r²SCAN gives Ca<sub>2</sub>Os<sub>2</sub>Ge<sub>2</sub>C (C2/m) a modulus of the germanium nuclear quadrupole coupling e²Qq/h of 48.1 MHz, a highest Ge NQR frequency of 7.77 MHz, a V<sub>zz</sub>(C) of -4.27 ×10²¹ V/m² and a η<sub>Q</sub>(C) of 0.35.

r²SCAN predicts that La<sub>3</sub>Pt<sub>4</sub>Ga<sub>2</sub> (C2/m) has a Fermi-level density of states of 0.58 per eV per atom.

r²SCAN + spin-orbit coupling predicts that Cs<sub>2</sub>LiAs (Cmcm) has a valence-band spin splitting of 0.00 meV, a valence-band spin-splitting coefficient α of 0.00 eV Å, a conduction-electron spin splitting of 0.00 meV and a linear spin-splitting coefficient of the conduction band of 0.00 eV Å.

r²SCAN gives Y<sub>4</sub>AuZn<sub>3</sub> (P4/mmm) a width of the photon-energy range with hyperbolic dispersion of 0.00 eV and an average interband ε₂ between 800 and 2500 nm of 26.

r²SCAN+rVV10 gives diphosphorus triselenide (P2<sub>1</sub>/c) a stiffness matrix element C<sub>44</sub> of 10.6 GPa, a stiffness matrix element C<sub>55</sub> of 30.0 GPa, a stiffness matrix element C<sub>66</sub> of 3.8 GPa, a stiffness matrix element C<sub>15</sub> of -1.4 GPa, a stiffness matrix element C<sub>25</sub> of 2.1 GPa and a stiffness matrix element C<sub>35</sub> of -1.2 GPa.

r²SCAN+rVV10 predicts that Cs<sub>4</sub>BiSbCl<sub>12</sub> (I4<sub>1</sub>/amd) has an E_above_hull of 0.0 meV atom⁻¹, a crystal binding energy relative to isolated atoms of 3.08 eV atom⁻¹, a density of 3.83 g cm⁻³ and a formation energy per atom including spin-orbit coupling of -1.709 eV atom⁻¹.

r²SCAN+U gives SrCo(SO4)2 (R-3) a minimum sulfur–oxygen bond distance d<sub>min</sub> of 1.48 Å, a minimum cobalt–oxygen bond distance d<sub>min</sub> of 2.10 Å and a minimum strontium–oxygen bond distance d<sub>min</sub> of 2.79 Å.

r²SCAN+U+rVV10 gives MnBr<sub>4</sub> (C2/c) a minimum manganese–bromine bond distance d<sub>min</sub> of 2.40 Å.

r²SCAN+U gives Tl2PbNi2O6 (C2/m) a modulus of the nickel nuclear quadrupole coupling e²Qq/h of 10.1 MHz and a highest Ni NQR frequency of 5.09 MHz.

r²SCAN gives Li<sub>3</sub>ScCd<sub>4</sub> (P4/mmm) an ε′(633 nm) of -8.6 and an imaginary part of the dielectric function at 633 nm of 14.

r²SCAN predicts that UOCl<sub>4</sub> (I4/m) has a r2SCAN band gap before spin-orbit correction of 1.59 eV.

HSE predicts that Li<sub>4</sub>FeIrO<sub>6</sub> (C2) has a largest sphere-integrated Fe moment magnitude of 4.00 μB and a largest sphere-integrated Ir moment magnitude of 0.90 μB.